{"formula": "amorphous Ga-Zn mixed oxide with a molar Ga-to-Zn ratio of 5:1", "case": "O atom (bonded to 3 Ga; 3.68 Å from the defect) at an O vacancy (charge +2; the missing O was bonded to 3 Ga; nearest metals Ga at 2.1 Å, Ga at 2.6 Å, Ga at 2.7 Å, Ga at 2.9 Å and Ga at 3.8 Å)", "xc": "HSE06 on r2SCAN geometries", "remark": "such values missed their lab check; a learned potential made the glass; includes a lasting rearrangement of the glass", "C_Q (e²qQ/h) of ¹⁷O [MHz]": 5.93}
{"formula": "zero-bias MIM junction of FE ZrO2(001) (Pca2_1) with Mo(110) on both sides", "case": "8 cation planes thick, bcc Mo strained to fit the film, abrupt single-domain model, polarization counted from cubic fluorite, with 1/2 O removed for each outermost cation at its top interface", "xc": "TASK on r2SCAN+rVV10 geometries", "remark": "not checked against measurements; such voltages were far off in lab checks, mostly with the wrong sign", "built-in voltage Vbi (top minus bottom electron barrier, D = 0) [V]": -0.25}
{"formula": "nitridated SiO2 on Si0.75Ge0.25(110) strained to Si", "case": "Si atom (bonded to 1 O at 1.64 Å and 3 Si at 2.35 to 2.37 Å; bonded to the added O; 1.1 Å into the Si0.75Ge0.25 from the interface) at an N dangling bond (backed by two Si) with O in place of the N (charge 0; 0.1 Å into the amorphous SiO2 from the interface) in a stack", "xc": "PBEsol ΔSCF on HSE06 geometries", "remark": "atoms' shifts narrowly missed their lab check; one small model of the interface; the frozen core made Si's shifts 12% too large in test molecules", "Si 2p BE shift (reference: mean line position inside defect-free Si0.75Ge0.25) [eV]": 0.64, "Si 2p binding energy shift due to initial-state effects, relative to the line averaged over the Si0.75Ge0.25 interior before the defect is introduced [eV]": 0.22, "final-state contribution to the Si 2p binding-energy shift relative to the mean line inside defect-free Si0.75Ge0.25 [eV]": 0.42}
{"formula": "bare (111)-oriented palladium surface", "case": "ordered monolayer of the carboxylic acid C11H5F17O2 (R-COOH → RCOO* + ½ H2, R = 1H,1H,2H,2H-perfluorodecyl)", "xc": "rev-vdW-DF2", "remark": "not checked against measurements; r2SCAN+rVV10's magnetism here may be an artefact; a small difference, which magnifies errors", "differential reaction energy per molecule from 3.05 to 3.81 molecules/nm² (negative = favorable) [eV]": -0.5}
{"formula": "Al(CH3)3(ads) → Al(CH3)2(ads) + CH3(ads) on F-covered Ru(0001), initial F coverage 11.8 atoms nm⁻²", "case": "1.02 nm² of surface per periodic cell", "xc": "harmonic transition-state theory on r2SCAN+rVV10//rev-vdW-DF2", "remark": "the same calculation in rev-vdW-DF2 missed its lab check on clean surfaces' barriers; any barrier to entering the layer is left out; no saddle, as the path falls straight to the products; may be too fast, as any rise to the separated fragments isn't counted", "log10(sr) at 300 °C, with sr the reactive sticking coefficient without blocking by the layer": 0.0}
{"formula": "wurtzite AlN", "case": "W at the Al position, spin-polarized, total moment 4 μB at charge state -1 and 5 μB at charge state -2", "xc": "r2SCAN", "remark": "the carrier changes its orbital on the way; such barriers missed their lab check, and real ones can be far lower", "Eb,n (classical, CC diagram, q = -1 before capture) [eV]": 0.16, "non-radiative electron-capture barrier by Marcus theory, starting from charge state -1 [eV]": 0.13}
{"formula": "Si", "sg": "Fd-3m", "case": "interstitial Ru at the Frank partial of interstitial type, Burgers vector 1/3⟨111⟩, line along ⟨110⟩, fault plane (111), core structure: 5/7 ring, with every atom fourfold, one defect per 15.4 Å of line", "xc": "r2SCAN", "remark": "not checked against measurements", "(0/-1) transition level above the bulk valence band maximum for the defect in bulk material [eV]": 0.77}
{"formula": "HfSiO4", "sg": "I41/amd", "case": "vanadium (V, which isn't a vacancy) on Hf's site", "xc": "r2SCAN with HSE06 band edges", "remark": "less sure for a partly filled d or f shell; the host's gap may be too narrow; this method missed its lab check", "(+1/0) charge transition level above the VBM [eV]": 1.78, "(+1/0) charge transition level below the CBM [eV]": 5.46, "(0/-1) charge transition level above the VBM [eV]": 2.92, "(0/-1) charge transition level below the CBM [eV]": 4.33, "(-1/-2) charge transition level above the VBM [eV]": 5.16, "(-1/-2) charge transition level below the CBM [eV]": 2.09}